First-principles data

DFT-r2SCAN gives the point defect As$_\text{Si}$ (site 3 of 3) in PtPdSi in Pm, no. 6 (1/12 substitution) a density of states within about 0.4 eV of the Fermi level of 0.176 states/eV per atom.
DFT-r2SCAN gives the neutral point defect Ga$_\text{Hf}$ (site 1 of 2) in Hf$_{2}$GaN in R3m, no. 160 (28-site supercell) a density of states within about 0.4 eV of the Fermi level of 0.327 states/eV per atom.
r²SCAN+rVV10 gives MnFe3 in P4/mmm a density of states within about 0.4 eV of the Fermi level of 0.880 states/eV per atom, a spin polarisation near the Fermi level of -66.05 % and a largest spin moment on one atom of 3.420 μB.
r²SCAN+SOC gives TiHf$_{4}$NbC$_{6}$ in P3m1, no. 156 a density of states within about 0.4 eV of the Fermi level of 0.190 states/eV per atom.